Nb3Ni2 (I4/mmm)
functional: AM05
remark: doubtful: it includes the strain energy of another functional's geometry
E<sub>form</sub>: -0.10 eV/atom

Cu<sub>2</sub>CdGeS<sub>3</sub>Se (Cm)
functional: r²SCAN
E<sub>form</sub>: -0.51 eV/atom

Ti<sub>2</sub>CrGa<sub>2</sub> (P4/mbm)
functional: r²SCAN
E<sub>form</sub>: -0.33 eV/atom

Li2SrCaMg2Si2N6 (C2)
functional: r²SCAN
E<sub>form</sub>: -1.22 eV/atom

KTlI<sub>2</sub> (R-3m)
functional: LDA
E<sub>form</sub>: -1.27 eV/atom

SbSe (C2/m)
functional: rev-vdW-DF2
E<sub>form</sub>: -0.13 eV/atom

SrB<sub>2</sub>PtO<sub>6</sub> (R-3)
functional: r²SCAN+D3(BJ)
E<sub>form</sub>: -2.23 eV/atom

Pt<sub>2</sub>PdSe<sub>6</sub> (P-31m)
functional: r²SCAN+rVV10
remark: doubtful: it includes the strain energy of another functional's geometry
E<sub>form</sub>: -0.41 eV/atom